DFT results

We ran r²SCAN+D4 on a two-dimensional crystal of In2 S3 [#166] (1 layer) and found that its valence band maximum below the vacuum level is 7.21 eV.
We ran DFT (PBE) on a two-dimensional crystal of ordered BiBr<sub>0.5</sub>ClI<sub>1.5</sub> (remark: doubtful) and found that its valence band maximum below the vacuum level is 6.77 eV.